Computed values

cubic In2O3, complex formed by a C substitutional on O and a Ti substitutional on In (CO–TiIn), charge +2, C1 symmetry, local vibrational mode: the highest of 2, mainly a stretch of O-C; r2SCAN (remark: its lab check passed, but had no case like this); ¹²C→¹³C isotope shift of the harmonic frequency for the defect's C atom -23.3 cm⁻¹; ¹⁶O → ¹⁸O isotope shift of the harmonic frequency for an O atom 1.39 Å from the defect C atom -23.0 cm⁻¹
diamond cubic Si (Fd-3m), B on Si's site next to interstitial Cr, charge +1, Cs but nearly C3v symmetry, local vibrational mode: the highest of 2; r2SCAN (remark: a nearby empty level may soften the modes too much); harmonic vibrational frequency shift on substituting ¹⁰B for the defect's ¹¹B 28.0 cm⁻¹; ²⁸Si→³⁰Si isotope shift of the harmonic frequency for one Si atom 2.08 Å from the defect's B -1.9 cm⁻¹
zinc-blende InP (F-43m), complex formed by a Be substitutional on In and a Mg substitutional on In (BeIn–MgIn), charge 0, Cs symmetry, local vibrational mode: the 3rd highest of 11 found about its light atoms; r2SCAN (remark: the defect has a further local mode, which wasn't calculated; further local modes may be missing); Δω_harm (²⁴Mg → ²⁶Mg at the defect Mg) -7.7 cm⁻¹
beta-Ga2O3 (C2/m), S on O's site next to Zn on Ga's site, charge +3, at a 6-fold site of Ga and a 4-fold site of O, C1 but nearly Cs symmetry, local vibrational mode: the 2nd highest of 2, an asymmetric O-S-O stretch; r2SCAN (remark: its lab check passed, but had no case like this); harmonic isotope shift for ³²S → ³⁴S at the S atom of the defect -8.6 cm⁻¹
2H-MoS2 (P6_3/mmc), complex formed by a C substitutional on S and a W substitutional on Mo (CS–WMo), 2H polytype, at the measured lattice, charge -1, Cs symmetry, local vibrational mode: the highest of 3, mainly a stretch of W-C; r2SCAN; ¹²C→¹³C isotope shift of the harmonic frequency for the defect's C atom -23.2 cm⁻¹
hexagonal La2O3, complex formed by a Si substitutional on La and an O vacancy (SiLa–VO), charge +3, at a 4-fold site of O, 6-fold site of O and a 4-fold site of O, C1 symmetry, local vibrational mode: the 3rd highest of 4, mainly a stretch of O-Si; r2SCAN (remark: its lab check passed, but had no case like this); Δω_harm (²⁸Si→³⁰Si at defect Si) -2.8 cm⁻¹; ¹⁶O → ¹⁸O isotope shift of the harmonic frequency for an O atom 1.68 Å from the defect Si atom -30.6 cm⁻¹
4H-SiC (P6_3mc), complex formed by a B substitutional on Si and a B substitutional on Si (BSi–BSi), 4H polytype, charge 0, C1 symmetry, local vibrational mode: the 4th highest of 4, mostly of atoms other than the defect's B and B, in a phonon gap; r2SCAN (remark: its lab check passed, but had no case like this); isotopic shift of the harmonic frequency on replacing both ¹¹B atoms of the defect with ¹⁰B 2.5 cm⁻¹
2H-WSe2, complex formed by a Cl substitutional on Se and a N substitutional on Se (ClSe–NSe), 2H polytype, at the measured lattice, charge 0, C3v symmetry, local vibrational mode: the 3rd highest of 3, mostly of atoms other than the defect's N and Cl, in a phonon gap; r2SCAN (remark: its lab check passed, but had no case like this); harmonic ¹⁴N → ¹⁵N isotope shift for the defect N atom -0.1 cm⁻¹
quartz-type GeO2, complex formed by a Hf substitutional on Ge and a Si substitutional on Ge (HfGe–SiGe), charge 0, C1 symmetry, local vibrational mode: the 9th highest of 9, in a phonon gap; r2SCAN (remark: its lab check passed, but had no case like this); Δω_harm (²⁸Si→³⁰Si at defect Si) -2.1 cm⁻¹
m-ZrO2, complex formed by a C substitutional on O and a Sr substitutional on Zr (CO–SrZr), charge +2, at a 3-fold site of O, C1 symmetry, local vibrational mode: the 2nd highest of 3, an asymmetric O-C-O stretch; r2SCAN (remark: its lab check passed, but had no case like this; the structure may be metastable in r2SCAN); ¹²C→¹³C isotope shift of the harmonic frequency for the defect's C atom -31.4 cm⁻¹; ¹⁶O → ¹⁸O isotope shift of the harmonic frequency for an O atom 1.32 Å from the defect C atom -16.3 cm⁻¹
monoclinic HfO2 (P21/c), Ba on Hf's site next to S on O's site, charge +4, at a 3-fold site of O, C1 symmetry, local vibrational mode: the highest of 3, mainly a stretch of O-S; r2SCAN (remark: its lab check passed, but had no case like this); harmonic isotope shift for ³²S → ³⁴S at the S atom of the defect -9.3 cm⁻¹; ¹⁶O → ¹⁸O isotope shift of the harmonic frequency for an O atom 1.54 Å from the defect S atom -31.2 cm⁻¹
diamond-cubic Ge, complex formed by B on a lattice site and interstitial O (B_Ge–O_i), at the measured lattice, charge -1, C1 but nearly Cs symmetry, local vibrational mode: the highest of 5, shared by the defect's O and B; r2SCAN; harmonic vibrational frequency shift on substituting ¹⁰B for the defect's ¹¹B 26.6 cm⁻¹; ν_harm(¹⁸O) − ν_harm(¹⁶O) for isotopic substitution of the defect O -33.5 cm⁻¹